compound, symmetry, system, theory, remark, result
PtAgO₂, P2/m, -, r2SCAN meta-GGA, -, unit-cell edge length a 6.243 Å; lattice parameter b 3.099 Å; lattice parameter c 6.371 Å; ρ 10.20 g/cm3; average distance from each atom to its closest neighbor 2.063 Å; β (conventional cell) 117.8 degrees
orthorhombic SrMoO₃, -, "+1.5% uniaxial strain along [001], other dimensions held", r2SCAN meta-GGA, doubtful, electronic density of states near the Fermi level (within about 0.2 eV) 0.412 states/eV per atom